First-principles data

[r²SCAN] Si in place of Ni at the Σ = 9 (221) symmetric tilt grain boundary (tilt axis [1-10]) in CsCl-type NiAl, solute swapped for a Ni atom 2.8 Å from the plane of the boundary, one per 0.74 nm² of boundary area (remark: not checked against measurements): bulk-to-segregation-site energy difference for the solute, substitutional in bulk NiAl as reference (negative = exothermic segregation) = -1.08 eV